tetragonal NbW3 (P4_2/mmc)
functional: r2SCAN
density of states within about 0.2 eV of the Fermi energy: 0.635 states/eV per atom

Ti5Ag (Cmmm)
functional: r2SCAN+rVV10
density of states within about 0.2 eV of the Fermi energy: 1.396 states/eV per atom